When Al(CH₃)₃ on Al/Ni-terminated NiAl(110) with preadsorbed acac (2.4 nm⁻²) (1.64 nm² cell, acac: acetylacetonate) is calculated with optB88-vdW//rev-vdW-DF2 (remark: the same calculation in rev-vdW-DF2 missed its lab check on clean surfaces; the clean surface's cell may differ in width), the shift in adsorption energy vs. the clean surface (positive if weaker) is 0.23 eV.
When Rh(acac) adsorbed on Rh(111) precovered with 2.5 I per nm² (1.57 nm² cell, acac: acetylacetonate) is calculated with RPBE//rev-vdW-DF2 (remark: the same calculation in rev-vdW-DF2 missed its lab check on clean surfaces; the clean surface's cell may differ in width), the shift in adsorption energy vs. the clean surface (positive if weaker) is 0.19 eV.
When H₂/Ru(0001) with 1.9 preadsorbed C6H5C2H5 per nm² (1.59 nm² cell, PhEt: ethylbenzene) is calculated with optB88-vdW//rev-vdW-DF2 (remark: the same calculation in rev-vdW-DF2 missed its lab check on clean surfaces; an adsorbed state may be short-lived; it may split as it lands; the clean surface's cell may differ in width), the shift in adsorption energy vs. the clean surface (positive if weaker) is 0.11 eV.
We ran r2SCAN+rVV10//rev-vdW-DF2 on H adatom on Ir(111) precovered with 5.6 CO per nm² (1.61 nm² of surface per periodic cell) (remark: the same calculation in rev-vdW-DF2 missed its lab check on clean surfaces; the clean surface's cell may differ in width) and found that its shift in adsorption energy vs. the clean surface (positive if weaker) is 0.07 eV.
We ran r2SCAN+rVV10//rev-vdW-DF2 on atomic O adsorbed on Mo(110) precovered with 1.7 PhEt per nm² (1.75 nm² cell, PhEt: ethylbenzene) (remark: the same calculation in rev-vdW-DF2 missed its lab check on clean surfaces; the search may have missed a lower arrangement of the layer; the clean surface's cell may differ in width) and found that its shift in adsorption energy vs. the clean surface (positive if weaker) is -0.07 eV.
When H* on Si-precovered, Co/Si-terminated CoSi(100) (14.1 Si*/nm²) (1.56 nm² of surface per periodic cell) is calculated with optB88-vdW//rev-vdW-DF2 (remark: the same calculation in rev-vdW-DF2 missed its lab check on clean surfaces; the clean surface's cell may differ in width), the shift in adsorption energy vs. the clean surface (positive if weaker) is -0.30 eV.
We ran rev-vdW-DF2 on Cu(hfac)2 adsorbed on Al-terminated θ-CuAl2(001) precovered with 3.8 CH3 per nm² (1.83 nm² cell, hfac: hexafluoroacetylacetonate) (remark: this method missed its lab check on clean surfaces; the surface itself rearranges; it may split as it lands; the search may have missed a lower arrangement of the layer; it binds differently on the clean surface) and found that its shift in adsorption energy vs. the clean surface (positive if weaker) is 0.47 eV.